Compound  System  Method  Remark  Core-level N 1s binding-energy shift (relative to N bonded to 3 F in gaseous NF3) [eV]
α-cristobalite SiO2(101) with 2.4 OSiMe3 and 2.4 OH per nm²  N atom (in F2N; bonded to 2 F, and to C of the surface) of reacted NF3 (split into CH3F2N (with CH3 from the slab, with no bond to the surface) and F (on Si)), coverage 0.61 per nm²  PBEsol ΔSCF on r2SCAN+rVV10 geometries  not checked against measurements; one of several forms of this termination; other products may be lower; less sure, as electrons probably drifted into a level that the hole pulls down  -5.35